First-principles data

1. hexagonal Co$_{10}$Sb$_3$ (P6$_3$/mmc): r2SCAN shear modulus 29 GPa, elastic modulus (E) 80 GPa
2. rhombohedral RbNa$_6$Zn$_8$InF$_{24}$ (R3): r2SCAN+rVV10 mean atomic volume 12.1 Å^3/atom
3. rhombohedral Ni$_3$Al$_2$Te$_2$(0001) slab (R$\bar{3}$m), NSP calculation: PBEsol work function φ 3.89 eV
4. orthorhombic La$_4$SnBiON(120) slab (Pmn2$_1$): r2SCAN (remark: on (120), N next to La, H to N) r2SCAN dissociative adsorption energy of NH$_3$ (adjacent fragments) -1.10 eV
5. Pt5Au3Zn4 (P2/m): r2SCAN magnetic moment 0.00 μB per atom
6. tetragonal SrCu$_{16}$Be$_7$Ge$_7$SiSe$_{32}$ (P$\bar{4}$2m): HSE06 formation energy -0.51 eV atom⁻¹
7. cubic KBaSnNbO$_6$ (F$\bar{4}$3m): HSE06 calculated minimum direct band gap 4.88 eV, calculated band gap in the presence of spin-orbit coupling 4.83 eV
8. trigonal Ca$_2$SnTe$_3$(0001) slab (P$\bar{3}$m1): r2SCAN+rVV10 γ$_{surf}$ 0.41 J m⁻²